Within rSCAN, rhombohedral YTi₂ (R3̄m, no. 166) is found to have an enthalpy of formation of 0.28 eV/atom.
tetragonal TiCuAl₅ (P4/mmm, no. 123) was studied in SCAN, where its enthalpy of formation equals -0.26 eV/atom.
Within DFT-r2SCAN, monoclinic Ba₄AgAu₃Sb₄ (C2, no. 5) is found to have an enthalpy of formation of -0.99 eV/atom.
hexagonal CsCdSb (P6₃/mmc, no. 194) was studied in DFT-HSE06, where its enthalpy of formation equals -0.48 eV/atom.
Within DFT-PBEsol, monoclinic GeSn₂Te₂Se (C2, no. 5) is found to have an enthalpy of formation of -0.25 eV/atom.
Sc2Pt3Zn (P-3m1) was studied in DFT-r2SCAN, where its enthalpy of formation equals -1.10 eV/atom.
Within DFT-PBEsol, orthorhombic Na₂CuSiS₂Se₂ (Fmm2, no. 42) is found to have an enthalpy of formation of -0.63 eV/atom.
MgRh3B (P63/mmc) was studied in optB86b-vdW, where its enthalpy of formation equals -0.36 eV/atom.
monoclinic lead metaniobate (C2/m, no. 12) was studied in WC (remark: doubtful: it includes the strain energy of another functional's geometry), where its enthalpy of formation equals -2.44 eV/atom.
Hf2SnVSe8 (P3m1) was studied in DFT (LDA) (remark: doubtful: it includes the strain energy of another functional's geometry), where its enthalpy of formation equals -0.89 eV/atom.
Within DFT-HSE06, tetragonal Rb₂PBr₅ (I4mm, no. 107) is found to have an enthalpy of formation of -1.16 eV/atom.
tetragonal Ag₂GeSn (P4/mmm, no. 123) was studied in DFT-HSE06 (remark: doubtful: it includes the strain energy of another functional's geometry), where its enthalpy of formation equals 0.17 eV/atom.